DFT results

We ran r2SCAN+rVV10 on tetragonal AuGa2Se4 (P-42m) and found that its resistivity times mean free path along worst axis is 78.9 ×10⁻¹⁶ Ω m². We ran r2SCAN on trigonal La6ScGe2S14 (P3) and found that its resistivity times mean free path along worst axis is 726 ×10⁻¹⁶ Ω m². When monoclinic Hf2V2C3 (C2/m) is calculated with r2SCAN, the resistivity times mean free path along worst axis is 32.0 ×10⁻¹⁶ Ω m². We ran r2SCAN on Mg2Pd2Si3 (C2/m) and found that its resistivity times mean free path along worst axis is 15.1 ×10⁻¹⁶ Ω m². We ran r2SCAN on orthorhombic Ti6TaZn5 (Immm) and found that its resistivity times mean free path along worst axis is 30.0 ×10⁻¹⁶ Ω m². When orthorhombic Zr3Zn11 (Immm) is calculated with r2SCAN, the resistivity times mean free path along worst axis is 21.8 ×10⁻¹⁶ Ω m². When rhombohedral Sc4CuAgGa2 (R-3m) is calculated with r2SCAN, the resistivity times mean free path along worst axis is 17.6 ×10⁻¹⁶ Ω m². When hexagonal Hf5Sn3Ge (P63/mcm) is calculated with r2SCAN, the resistivity times mean free path along worst axis is 32.0 ×10⁻¹⁶ Ω m². When tetragonal ThMn2Ge2 (I4/mmm) is calculated with r2SCAN, the resistivity times mean free path along worst axis is 49.1 ×10⁻¹⁶ Ω m². When monoclinic AuRh2Te4 (C2/m) is calculated with r2SCAN, the resistivity times mean free path along worst axis is 54.6 ×10⁻¹⁶ Ω m². When tetragonal Mg4Ga2N (I41/amd) is calculated with r2SCAN, the resistivity times mean free path along worst axis is 95.2 ×10⁻¹⁶ Ω m². We ran r2SCAN on tetragonal SrPt3As (P4mm) and found that its resistivity times mean free path along worst axis is 15.2 ×10⁻¹⁶ Ω m². We ran r2SCAN+U on hollandite KCr4O8 and found that its resistivity times mean free path along worst axis is 127 ×10⁻¹⁶ Ω m² and its spin polarisation of current is 100 %. When tetragonal ZrInBi2 (P4/mmm) is calculated with r2SCAN+rVV10, the resistivity times mean free path along worst axis is 17.3 ×10⁻¹⁶ Ω m². We ran r2SCAN on CaScCu2Si2 (P-3m1) and found that its resistivity times mean free path along worst axis is 22.1 ×10⁻¹⁶ Ω m². We ran r2SCAN+U on tetragonal BiMn(AsO4)2 (I-4m2) and found that its resistivity times mean free path along worst axis is 613 ×10⁻¹⁶ Ω m² and its spin polarisation of current is 14 %.